Simulation summary

| compound | space group | case | functional | remark | result |
|---|---|---|---|---|---|
| beta-gallium sesquioxide | - | indium replacing gallium next to zinc replacing gallium, charge 0, spin 1/2, on the Ga site with 4 O at a mean 1.84 Å and the Ga site with 6 O at a mean 2.00 Å, about Cs symmetry, nucleus: In with 6 O at 2.07 to 2.20 Å, part of the defect, 3.7 Å from the atom with the most spin | HSE06 | the isotropic part lacks core polarization | principal ¹¹⁵In hyperfine coupling constant of smallest magnitude -5.66 MHz; principal ¹¹⁵In hyperfine coupling constant of intermediate magnitude -6.07 MHz; ¹¹⁵In hyperfine A-tensor eigenvalue with the largest absolute value -6.60 MHz |
| hydroxylated monoclinic HfO2(-111), with 2.3 terminal OH and 2.3 bridging OH per nm² | - | O atom (in C3NiO3; bonded to C; one of 3 alike) of the adsorbed product of the step Ni(CO)4 → Ni(CO)3* + CO, coverage 0.76 per nm² | r²SCAN+rVV10 | the product may have lower forms | d_O-C 1.14 Å; height z (z = 0 at the top heavy atom of the adsorbate-free surface) 2.1 Å |
| Br at the coincidence interface between Cu(111) and bcc Ta(110) | - | one solute atom per 0.78 nm², matched at 14:10 surface cells, rotated by 10.2°, Ta strained by 3.1% and -2.7% | RPBE | the same calculation in r2SCAN missed its lab check; an idealized interface, with no sites tried inside the Ta; the conductor would break within itself first | solute-induced change in the work of separation per solute atom in the Rice-Wang model, solute on the Cu side after fracture (negative = embrittling) -2.92 eV |
| aqueous Si-O bond scission in Si(OSiH3)(CH3)2-OSiH3 (low-k OSG cluster model) by 2 HF | - | 3 further explicit waters, etchant at 1 mol/L, its parts already together, direct path with no adduct | B3LYP-D4/C-PCM | this method missed its lab check | ΔG at 25 °C from the lower to the upper of the two points defining the ωB97M-V barrier 91.4 kJ/mol |
| a free-standing (100) film of 4 cation layers cut from cubic (fluorite, Fm-3m) CeO2 | - | bare | HSE06 on r²SCAN+rVV10 geometries | not checked against measurements; the k-mesh can miss a band edge | electron affinity E_vac − EC (bulk EC, avg. of both faces) 4.75 eV |
| cubic Y2O3 | Ia-3 | F on O's site next to Ge on Y's site, charge -1, spin 1/2, on the Y site with 6 O at a mean 2.28 Å, about C1 symmetry, nucleus: F with 3 Y at 2.20 to 2.38 Å, part of the defect, 2.93 Å from the atom with the most spin | PBEsol on HSE06 geometries | - | local spin population from Voronoi analysis 0.007 electrons |
| germanium (100)-(2×1) with a single chlorine on each dimer atom | - | etch step (*Ge)2(*GeCl)GeCl + F(g) → (*Ge)2GeClF + *GeCl• (F• breaking the Ge-Ge dimer bond), 1.28 nm² cell | RPBE//r²SCAN+rVV10 | not checked against measurements | reaction energy relative to the separated reactants -2.53 eV; minimum ΔE_rxn over the sites sampled (separated reactants → product) -2.85 eV |
| magnesium monoxide | No. 225 | gold replacing magnesium, net spin 1 μB at charge 0 and 0 μB at charge -1 | HISS | this method missed its lab check | (−/0) CTL above the VBM 4.11 eV; (−/0) CTL below the CBM 3.70 eV |
| hydroxylated α-Al2O3(1-102) (terminal OH: 4.1 per nm², bridging OH: 4.1 per nm²) | - | ordered monolayer of the aminosilane C8H21NSi (O-H* + R-SiMe2(NMe2) → O-SiMe2R* + HNMe2, R = butyl), 2.05 molecules per nm², 1 per cell | optB88-vdW on rev-vdW-DF2 geometries | not checked against measurements | SAM formation energy per molecule vs the unfunctionalized surface and gas-phase precursor (negative if exothermic) -1.46 eV |
| As vacancy near the Al2O3/cation-terminated In0.5Ga0.5As(001) interface | - | 7.9 Å into the In0.5Ga0.5As from interface 1, the upper cation-terminated (001) face of In0.5Ga0.5As against Al2O3, at a site bonded to 2 Ga + 2 In | HSE06 | one site in one model | total spin moment in charge state -1 0.00 Bohr magnetons; shortest distance between neighbouring atoms across the vacancy, Ga-In, charge state -1 2.84 Å |
| ruthenium monosilicide | No. 221 | iron replacing ruthenium, rich limits set by the pure elements or spontaneous vacancies, ignoring other compounds | RPBE on r²SCAN geometries | not checked against measurements | solution energy of Fe under Ru-rich conditions, relative to bulk Fe -0.04 eV; solution energy of Fe under Si-rich conditions, relative to bulk Fe -0.51 eV |
| the reaction RhCl(PF3)2* → Rh(PF3)2* + Cl* on Rh(211) precovered with 4.5 Si per nm² | - | 1.78 nm² cell | RPBE//rev-vdW-DF2 | a bond is so stretched that an adsorbate may be little more than its pieces; it may split as it lands; the barrier may be far too high, as the path may not begin at the reactant's lowest pose; the barrier may be far too high, as the top wasn't joined to the reactant; no saddle, as the path falls straight to the products | energy barrier of the proposed pathway from the adsorbed reactant 0.34 eV |
| Al/Cu-terminated θ-CuAl2(101) with adsorbed cyclo[CCHCHCHCH] | - | - | rev-vdW-DF2 | this method missed its lab check | formation energy ΔEf with respect to gaseous CH4 and H2 5.74 eV |
| wurtzite indium mononitride | No. 186 | iron interstitial, charge +2, 4 unpaired electrons | PBEsol | the host's gap nearly or wholly closes in this functional | Fe–N bond-stretching force constant (3 nearest N neighbours) 6.6 eV/Å²; Fe–In bond-stretching force constant (3 nearest In neighbours) 5.7 eV/Å²; bond-stretching force constant k between Fe and its 4th through 6th closest In atoms 2.7 eV/Å² |
| gas-phase ligand exchange Ni(acac)2 + AlI3 → Ni(acac)I + Al(acac)I2 | - | acac: acetylacetonate | ωB97X-D3(BJ) | - | Ni-I distance (new bond, first product) 2.43 Å; Ni–I Mayer bond order in the first product (new bond) 1.11; Ni Hirshfeld charge (first product) 0.36 e; d(Al–O) of the new bond in the second product 1.80 Å; MBO(Al–O) for the new bond in the second product 1.59; Hirshfeld charge on Al in the second product 0.38 e |
| silicon (100)-(2×1) with a single fluorine on each dimer atom | - | etch step Br(g) → Br (on its neighbour Si), with the surface's Si-Si parted (the first reaction of Br• near the Si-Si dimer bond of (*Si)2(*SiF)SiF), 1.18 nm² cell | RPBE//r²SCAN+rVV10 | r2SCAN+rVV10 missed its lab check on barriers; a barrierless path may exist; a lower path may exist; another bond may react more easily; its electronic state is in doubt; other bonds change too; semilocal DFT tends to lower or remove radicals' barriers; the etchant has already bound at the start; the path was followed in a higher electronic state; the saddle may be that of another motion | activation energy referenced to the starting configuration of the path 0.15 eV |